Simulation summary

Cu3Al (Pmmn), 0.2 at.% excess Al, with the a axis shorter than b by PBEsol + dilute-defect thermodynamics (remark: the same calculation in r2SCAN missed its lab check on diffusion in compounds; a lower path may exist) -> effective activation energy at 300 °C of diffusion by the Al antisite-vacancy pair, formation plus migration (along c) 1.83 eV, effective activation energy at 300 °C of diffusion by the Cu antisite-vacancy pair, formation plus migration (along c) 3.49 eV, effective activation energy at 300 °C of diffusion by the divacancy, formation plus migration (along c) 3.73 eV